Simulation summary

Within r2SCAN meta-GGA, MoV2C2 (R-3m) (on the lattice of TiV2C2) is found to have a calculated band gap of 0.00 eV.
Within HSE06 hybrid DFT, BaMg$_{2}$AuZn (I4mm) is found to have a calculated band gap of 0.00 eV.
Within B3PW91, Hg$_{2}$Cd$_{4}$SeTe$_{5}$ (P3m1) (using the Hg$_{2}$Zn$_{4}$SeTe$_{5}$ cell parameters) is found to have a calculated band gap of 0.88 eV.
Mn$_{2}$FeGa (F-43m) (-1% (001) biaxial strain) was studied in revTPSS, where its calculated band gap equals 0.00 eV.
Within HISS, ordered Ge$_{0.6875}$Si$_{0.3125}$ (P3m1) is found to have a calculated band gap of 0.92 eV.
Within M08-SO, Ag$_{2}$ZrCl$_{6}$ (R-3) (-2% (0001) biaxial strain) is found to have a calculated band gap of 6.86 eV.
ordered Cd$_{0.4}$Hg$_{0.6}$Te (R3m) ((0001) biaxial strain, ε$_{∥}$ = -3%, ε$_{⊥}$ = 0) was studied in optB88-vdW, where its calculated band gap equals 0.00 eV.
SnZrF$_{6}$ (R-3) was studied in HSE12s, where its calculated band gap equals 5.65 eV.
Hf$_{4}$Ta$_{4}$SiGe$_{3}$ (Amm2) was studied in HSE03, where its calculated band gap equals 0.00 eV.
TiO$_{2}$ (Pmmn) was studied in DFT-LDA, where its calculated band gap equals 2.98 eV. Measurements on TiO2 (phase not stated) find a band gap of 3.2 eV (pure).
Within HSE06 hybrid DFT, SrMgTe$_{2}$ (R-3m) (using the CaMgTe$_{2}$ cell parameters) is found to have a calculated band gap of 2.23 eV.
Within HSE06 hybrid DFT, SbSeO (I4/mmm) (using the BiSeO cell parameters) is found to have a calculated band gap of 0.46 eV.